Calculated properties

Q: What does r2SCAN+D4 give for CuPtTe [P-3m1]?
A: The bulk modulus is 76 GPa.

Q: What does r2SCAN give for Mg$_9$NiAg$_6$ [Pm$\bar{3}$m]?
A: The bulk modulus is 67 GPa.

Task: estimate the r2SCAN result for Ta$_3$NbMn$_4$Co$_8$Sb$_8$ [R3m].
Answer: bulk modulus 142 GPa

Q: What does r2SCAN give for Tl3Nb4O12 [R-3m]?
A: The bulk modulus is 118 GPa.

Q: What does r2SCAN give for Sc$_2$TcSi$_2$ [P4/mbm]?
A: The bulk modulus is 140 GPa.

Q: What does r2SCAN give for CsCe12O24 [R-3]?
A: The bulk modulus is 150 GPa.

Task: estimate the r2SCAN+rVV10 result for HgAu$_7$TcSb$_7$F$_{48}$ [P$\bar{1}$].
Answer: bulk modulus 22 GPa

Q: What does r2SCAN+rVV10 give for KLi$_3$TiO$_4$ [P$\bar{1}$]?
A: The bulk modulus is 70 GPa.